DFT results

MgP$_{2}$ [I4$_{1}$22]; SG4; hole mass (harmonic mean over directions) 0.296 m_e; shear modulus (Hill average) 18.77 GPa; Young's modulus (Hill average) 49.93 GPa; elastic constant C11 54.25 GPa; elastic constant C12 44.85 GPa; elastic constant C13 37.73 GPa